Computed values

With r²SCAN with HSE06 band edges, we obtain for NiAl on a N-terminated diamond(001) substrate (remark: this method failed its lab check) an E_c − E_F at the interface of 3.31 eV and an E_F − E_v at the interface of 1.99 eV.
Calculations on a film of SiTe2(0001) (P-3m1) on Ga2Te5(101) (I4/m) with r²SCAN+rVV10 with HSE06 band edges (remark: this method failed a lab check: a barrier's change between two metals on one substrate) yield an E_c − E_F at the interface of 0.81 eV and an E_F − E_v at the interface of 0.69 eV.
With r²SCAN+rVV10 with HSE06 band edges, we obtain for Cu2CdGeTe4(103) (I-42m)/Cu2MgSiS4(010) (Pmn2_1) a valence band offset ΔE_v (positive if lower in the substrate) of 1.21 eV and a conduction band offset ΔE_c (positive if lower in the substrate) of -1.38 eV.
With r²SCAN, we obtain for platinum contact on GaN, Pt(311)/GaN(10-10), with germanium on the gallium site at the interface (0.67×10¹⁴ atoms/cm²) (remark: the reference site may not be converged; an idealized interface; this method failed its lab check on Si and Ge) a dopant energy at the interface relative to that in bulk GaN of -0.98 eV.
Calculations on Fe(100)/1L-WSe2 with r²SCAN+rVV10 with HSE06 band edges (remark: this method failed a lab check: a barrier's change between two contacts, against spectra) yield an E_c − E_F at the interface of 0.513 eV and an E_F − E_v at the interface of 1.236 eV.
Calculations on Sb3Ir on amorphous HfO2 with r²SCAN (remark: a learned potential made the glass; this method failed a lab check: effective work function on HfO₂) yield an effective metal work function of 4.684 eV.
With r²SCAN+rVV10 with HSE06 band edges, we obtain for monolayer ZrS2 on IrTe2 (remark: this method failed a lab check: a barrier's change between two contacts, against spectra) an E_c − E_F at the interface of 0.298 eV and an E_F − E_v at the interface of 1.688 eV.
With r²SCAN+rVV10, we obtain for a film of Sc2O3(110) (Ia-3) on BeS(110) (F-43m) a work of separation (WoS) of 1.89 J m⁻², a shortest interfacial contact distance of 1.57 Å and an interface dipole potential of -2.78 eV.